DFT results

DFT-PBEsol predicts that the (110) surface of Cs2TiCl4Br2 (Imm2) (6.0 Å film) has a surface energy per unit area of 0.1 J m⁻². SevenNet-0 (machine-learned potential) gives a neutral missing W atom in tungsten molybdenum nitride (WMoN2) (P6_3/mmc) (32-atom cell, from the pure elements) a defect formation enthalpy ΔH_f of 0.7 eV.